Simulation summary

According to PBEsol, the band of the bend of NH bonded to two Si (one mode per cell) at the reacting site after the step N-HfCl(NH2)2* + NH3 → N-Hf(NH2)3* + HCl (earlier: HfCl4 binds at N-H and loses Cl as HCl, then NH3 replaces the grafted group's Cl with NH2, releasing HCl (twice)) on β-Si3N4(0001) with 6.0 NH2 and 6.0 NH per nm² (1.5 nm² cell) (remark: not checked against measurements; the product may have lower forms; rough, from few k-points) has an infrared intensity (per cell, summed over both in-plane directions) of 390 km/mol.

At the r²SCAN+rVV10 level, the band of the O-H stretch of weakly hydrogen-bonded OH bonded to two Hf (the lower in wavenumber of 2 such; one mode per cell) at the reacting site after the step O-H* + (O)2HfCl2* → (O)3HfCl* + HCl (earlier: HfCl4 binds at O-H and loses Cl as HCl, then the grafted group loses Cl as HCl to another O-H; one surface proton had also moved) on hydroxylated monoclinic HfO2(001), with 7.6 bridging OH per nm² (1.1 nm² cell) (remark: not checked against measurements; the product may have lower forms) shows an infrared intensity (per cell, field normal to the surface) of 8.2 km/mol.

According to rev-vdW-DF2, the band of the O-H stretch of OH bonded to Si (one mode per cell) at the reacting site after the step O-H* + O-MoO2Cl* → (O)2MoO2* + HCl (earlier: MoO2Cl2 binds at O-H and loses Cl as HCl) on Si(100)-(2×1), with one OH and one H on each dimer, and every OH on the same side of the row (1.2 nm² cell) (remark: not checked against measurements; the product may have lower forms) has an infrared intensity (per cell, field normal to the surface) of 22 km/mol.

At the r²SCAN+rVV10 level, the band of the scissor of CH2 bonded to two C (mixed with the bend of CH bonded to two C and Ir; C-C stretch of CH bonded to two C and Ir; 3 modes per cell) at the reacting site after the step O-H* + Ir(MeCp)(chd) → O-Ir(chd)* + MeCpH (chd = 1,3-cyclohexadiene) on (101) surface of α-cristobalite SiO₂ with 4.9 Q³ silanols/nm² (cell area 1.6 nm²) (remark: not checked against measurements; the product may have lower forms) shows an infrared intensity (per cell, field normal to the surface) of 2.6 km/mol.

According to PBEsol, the band of the symmetric Mo-O stretch of O bonded to La and Mo (one mode per cell) at the reacting site after the step MoO2Cl2 → MoO2Cl* + Cl* on bare hexagonal La₂O₃(0001) (cell area 1.2 nm²) (remark: not checked against measurements; the product may have lower forms; rough, from few k-points) has an infrared intensity (per cell, summed over both in-plane directions) of 13 km/mol.

At the rev-vdW-DF2 level, the band of the Ga-O stretch of OH bonded to Ga (the lower in wavenumber of 2 such; one mode per cell) at the reacting site before the step O-H* + TiCl4 → O-TiCl3* + HCl on OH-terminated amorphous InGaZnO₄ (6.9 OH nm⁻²) (cell area 1.2 nm²) (remark: not checked against measurements; one small patch, and a learned potential made the glass) shows an infrared intensity (per cell, field normal to the surface) of 11 km/mol.

According to rev-vdW-DF2, the band of the C-H stretch of CH bonded to two C and Ru (the higher in wavenumber of 2 such; one mode per cell) at the reacting site after the step Ru(chd)(CO)3 → Ru(chd)(CO)2* + CO (chd = 1,3-cyclohexadiene) on hydroxylated α-Al₂O₃(0001) with a bridging OH density of 15.3 nm⁻² (cell area 1.4 nm²) (remark: not checked against measurements; the product may have lower forms) has an infrared intensity (per cell, field normal to the surface) of 0.4 km/mol.

At the PBEsol level, the band of the O-H stretch of hydrogen-bonded OH bonded to two Zr (one mode per cell) at the reacting site before the step O-H* + O-HfCl3* → (O)2HfCl2* + HCl (earlier: HfCl4 binds at O-H and loses Cl as HCl) on hydroxylated m-ZrO₂(1̄11) with 4.5 bridging OH/nm² (cell area 1.3 nm²) (remark: not checked against measurements; rough, from few k-points) shows an infrared intensity (per cell, summed over both in-plane directions) of 700 km/mol.

At the PBEsol level, the band of the Ge-Cl stretch of Cl bonded to Ge (2 modes per cell) at the reacting site after the step MoO2Cl* → MoO2* + Cl* (earlier: MoO2Cl2 dissociates at its bond to Cl) on Ge(100)-p(2×2) (clean, buckled dimers) (cell area 1.3 nm²) (remark: not checked against measurements; the product may have lower forms; rough, from few k-points) shows an infrared intensity (per cell, summed over both in-plane directions) of 57 km/mol.

According to rev-vdW-DF2, the band of the rock of NH2 bonded to two Mo (mixed with the twist of NH2 bonded to two Mo; the higher in wavenumber of 2 such; one mode per cell) at the reacting site after the step NH3 → NH2* + H* (NH3 dissociates at a bond to H) on Mo(110)-(2×1)-O with O in threefold hollows at half-monolayer coverage (cell area 1.1 nm²) (remark: not checked against measurements; the product may have lower forms) has an infrared intensity (per cell, field normal to the surface) of 0.0 km/mol.

According to PBEsol, the band of the bend of CH bonded to two C and Ru (mixed with the C-C stretch of CH bonded to two C and Ru; the 4th highest in wavenumber of 6 such; one mode per cell) at the reacting site before the step C5H5* → C5H4* + H* (earlier: Cp is adsorbed alone) on bare ruthenium (0001) substrate (cell area 1.0 nm²) (remark: not checked against measurements) has an infrared intensity (per cell, field normal to the surface) of 0.0 km/mol.

According to r²SCAN+rVV10, the band of the Mo-F stretch of F bonded to Mo and Rh (the higher in wavenumber of 2 such; one mode per cell) at the reacting site after the step MoF6 → MoF5* + F* on bare rhodium (111) substrate (cell area 1.0 nm²) (remark: not checked against measurements; the product may have lower forms) has an infrared intensity (per cell, field normal to the surface) of 16 km/mol.